DFT results

compound & space group & case & method & remark & result \\
\hline
gas-phase ion-pair formation e⁻ + Ru(allyl)(cod) → Ru(allyl)⁻ + cod⁺ + e⁻ & - & cod: 1,5-cyclooctadiene & PBE0-D3(BJ)//ωB97X-D3(BJ) & not checked against measurements; a ground state's spin is unsure; lacks the spin-orbit correction & thermodynamic threshold energy at 0 K 11.10 eV \\
oxygen-vacancy–hydrogen complex near the interface of an amorphous HfO$_2$ film on amorphous In$_3$GaZn$_2$O$_8$ & - & 6.4 angstroms inside the In$_3$GaZn$_2$O$_8$ (amorphous) from interface 1 & HISS & one site in one model; shallow levels aren't counted; the passivant doesn't stay bonded at the defect; a nearby site is lower; a lower state of another sort isn't counted & stable charge state at the a-In$_3$GaZn$_2$O$_8$ VBM 3 e; thermodynamically stable charge state for E$_F$ at the a-In$_3$GaZn$_2$O$_8$ CBM 1 e \\
Ru & P63/mmc & N trapped at a vacancy, vacancies in equilibrium, under 1 bar each of NH3 and H2, if no compound forms & RPBE on rescaled r²SCAN geometries & not checked against measurements & log10 of the nitrogen solubility (atoms per host atom) at 100 °C -53.4; log10 of the nitrogen solubility (atoms per host atom) at 400 °C -28.9; log10 of the nitrogen solubility (atoms per host atom) at 800 °C -17.3 \\
amorphous InGaZnO4 & - & Zn atom (bonded to 5 O; 3.17 Å from the defect) at an O vacancy holding one H (charge -1; as H on metal; the missing O was bonded to 2 Ga and 1 Zn; nearest metals Zn at 1.6 Å, Ga at 1.8 Å, Ga at 1.9 Å, Zn at 3.2 Å and In at 3.3 Å) & r²SCAN & not checked against measurements; a learned potential made the glass; it may ionize in a larger cell; metals trap two of the electrons, and in HSE06 such forms are almost never as stable as charge +1; without the cell's charged background, about 0.2 eV higher per unit of positive charge; with the core hole its sign may differ & initial-state chemical shift of the Zn 1s binding energy from its mean in the defect-free film -0.17 eV; Zn 1s binding energy shift in the initial-state approximation, relative to the same atom without the defect -0.01 eV \\
low quartz (silica) & - & interstitial potassium, global-minimum configuration found for each charge state & r²SCAN & a doubtful state; not checked against measurements & ε(+/−) − E$_v$ 5.71 eV \\
dissociation of adsorbed CH$_3$NHCH into adsorbed CH$_3$NHC and H on Ir(111) & - & - & RPBE//rev-vdW-DF2 & - & activation barrier relative to the adsorbed reactant 0.80 eV \\
cadmium-doped InAs (F-43m) with a dopant concentration of 6.6×10²⁰ atoms/cm³ (3.7% of the indium replaced) & - & neutral dopants in a periodic supercell, lattice constants fixed at the undoped r2SCAN+rVV10 values, without SOC & TASK on r²SCAN geometries & the same calculation in HSE06 missed its lab check & rigid-band blue shift of the absorption edge of the undoped host at the same hole density 0.403 eV; Drude effective mass for an equal density of holes in the rigid bands of the undoped host 0.464 m0; unscreened plasmon energy of the undoped host at matched hole density in the rigid-band approximation (RBA) 1.40 eV \\
HfF$_4$(100) slab with one more HfF$_4$ unit & - & ligand transfer F* + SiHCl(CH3)2 → Cl* + SiHF(CH3)2, which hands Cl to the added Hf atom (originally bonded to 6 F), A = 1.52 nm² per surface cell & ωB97M-V//r²SCAN+rVV10 & r2SCAN+rVV10 missed its lab check on barriers & activation energy from the adsorbed state 0.73 eV; ΔE$_{TS}$ (relative to the separated reactants) -0.04 eV; reverse activation energy from the adsorbed products 0.89 eV; overall activation energy with desorption included, taken as the largest climb from any state to a later one 0.79 eV \\
cubic yttrium oxide & Ia-3, no. 206 & nitrogen-hydrogen pair (N$_{\mathrm{O}}$–H$_{\mathrm{i}}$), global-minimum configuration found for each charge state & DD-r²SCAN & not checked against measurements & algebraically smallest eigenvalue of P$_{ij}$, the elastic dipole tensor, in the 0 charge state (positive if the crystal expands) 0.7 eV; intermediate eigenvalue of the elastic dipole tensor in charge state 0 (positive for lattice expansion) 3.3 eV; P$_1$ in the 0 charge state (elastic dipole principal values ordered P$_1$ ≥ P$_2$ ≥ P$_3$, positive for dilatation of the crystal) 6.7 eV \\
gaseous ZrCpF3 & - & name: (cyclopentadienyl)trifluorozirconium & r²SCAN-D4//ωB97X-D3(BJ) & not checked against measurements & vertical IE 9.63 eV; adiabatic IP 9.08 eV; AEA 0.22 eV; E(neutral) − E(anion) at the anion's equilibrium geometry 1.08 eV \\
sphalerite zinc selenide & - & interstitial hydrogen, chemical potentials referenced to the elemental phases & r²SCAN with HSE06 band edges & not checked against measurements & defect formation enthalpy with the Fermi energy at midgap 1.32 eV; defect charge state q (E$_F$ at midgap) 1 e \\
β-Si3N4(0001) with 6.0 OH and 6.0 NH per nm² & - & reaction [C4H12NSi]* + Ru(tmm)(CO)3 → [C4H12NSi]Ru(tmm)(CO)2* + CO (Ru(tmm)(CO)3 = tricarbonyl(trimethylenemethane)ruthenium) at a full inhibitor layer of bis(dimethylamino)dimethylsilane (bound by SiMe2(NMe2)2 + H* → SiC4H12N* + C2H7N; 2.0 per nm²), 1.50 nm² cell & r²SCAN+rVV10 & an unconfirmed saddle; the slab has a lower form & interatomic distance between the reacting ruthenium and nitrogen atoms at the transition state 2.95 Å; interatomic distance between the reacting ruthenium and carbon atoms at the transition state 2.70 Å \\